Formula, System, Theory, Remark, "Surface energy per unit area (mean of both faces, relative to the equally strained crystal) [J/m2]", "E − E_bulk(monoclinic P21/c, unstrained) [meV per cation]", Absolute electrostatic potential energy difference between the vacuum regions on either side of the slab [eV]
free-standing (010) slab of antipolar orthorhombic (Pbca) Hf0.5Zr0.5O2 with 6 cation layers, "Miller indices referred to a 10.0 × 5.2 × 5.1 Å cell, alternating Hf and Zr planes, under +1.5% biaxial strain, clean surfaces", r²SCAN on r²SCAN+rVV10 geometries, not checked against measurements; it may have no barrier to the lower form; only metastable, 1.7, 510.2, 0.04